formula	space group	case	method	remark	result
WTiO4	I-4m2	+1% biaxial strain in the (001) plane	DFT (PBE)	-	lowest optical phonon at the zone centre (negative if imaginary) 94.99 cm⁻¹
trigonal Co2Fe3Mn	P-3m1	-	SevenNet-0 (machine-learned potential)	-	lowest optical phonon at the zone centre (negative if imaginary) 103.7 cm⁻¹
trigonal RuSiV	P31m	-	PET-OMat-S (machine-learned potential)	doubtful	lowest optical phonon at the zone centre (negative if imaginary) 49.39 cm⁻¹
Li4Rh2MgPb	R3m	-	MACE-MPA-0 (machine-learned potential)	-	lowest optical phonon at the zone centre (negative if imaginary) 57.72 cm⁻¹
orthorhombic Cd3Se2Te	Cmc21	-3.6% uniaxial deformation along [100]	DFT (PBEsol)	-	lowest optical phonon at the zone centre (negative if imaginary) 29.25 cm⁻¹
tetragonal NO4Sc	I41/amd	-	DFT (PBEsol)	-	lowest optical phonon at the zone centre (negative if imaginary) 51.71 cm⁻¹; mean electronic relative permittivity 4.212; long-wavelength refractive index (mean over directions) 2.052; birefringence (extraordinary less ordinary index) 0.295
WMoS4	P-6m2	-	DFT-LDA	-	lowest optical phonon at the zone centre (negative if imaginary) 32.19 cm⁻¹
cubic SrF2	Fm-3m	-	rev-vdW-DF2	doubtful	lowest optical phonon at the zone centre (negative if imaginary) 205.0 cm⁻¹
orthorhombic GeIrPtSi	Pmn21	-	MACE-MPA-0 (machine-learned potential)	-	lowest optical phonon at the zone centre (negative if imaginary) 53.88 cm⁻¹
trigonal N2VZr	P-3m1	(0001)-plane biaxial strain: -4.5%	DFT (PBEsol)	-	lowest optical phonon at the zone centre (negative if imaginary) 198.8 cm⁻¹
GaSBr	Pmmn	-3.6% uniaxial strain along [010], other dimensions held	PBE+D3(BJ)	-	lowest optical phonon at the zone centre (negative if imaginary) 64.04 cm⁻¹
hcp Ag	P63/mmc	-1% uniaxial strain along [0001]	DFT (PBE)	-	lowest optical phonon at the zone centre (negative if imaginary) 69.29 cm⁻¹